Computed values

With HSE06, we obtain for the C–Hf complex (C_O–Hf_Zr) in monoclinic ZrO2 (charge -1, spin 1/2, on the O site with 4 Zr at a mean 2.21 Å, about C1 symmetry, nucleus: Zr with 6 O at 2.05 to 2.31 Å and 1 C at 2.27 Å, 2.27 Å from the atom with the most spin) (remark: this charge is never the stable one) an atomic f spin population ρ_f (PAW sphere) of 0.002 electrons.